We ran ωB97M-V/SMD//B3LYP-D4 on the third transition state in the aqueous cleavage of the Si-O bond of Si(OSiH3)3-OH (a cluster model of SiO2) by HF with acetic acid (3 further explicit waters, etchant at 1 mol/L, its parts already together, associative path; at this point: Si-O breaks) and found that its Si-O Wiberg bond order (bond to the leaving group) is 0.21, its intrinsic atomic orbital charge on the central Si is 1.95 e and its intrinsic atomic orbital charge on the leaving O is -0.74 e.

When the second transition state in the aqueous cleavage of the Si-O bond of Si(CH(CH3)2)(OH)2-OSiH3 (a cluster model of a low-k film or a silane's monolayer) by HF2⁻ (3 further explicit waters, etchant at 1 mol/L, associative path; at this point: Si-O breaks and H transfer) is calculated with ωB97M-V/SMD//B3LYP-D4, the Si-O Wiberg bond order (bond to the leaving group) is 0.38, the intrinsic atomic orbital charge on the central Si is 1.80 e and the intrinsic atomic orbital charge on the leaving O is -0.91 e.